DFT results

Compound & Symmetry & Theory & Bulk modulus B$_0$ [GPa] \\
\hline
Ga$_2$MnSbO$_8$ & #65 & GGA-PBEsol & 204 \\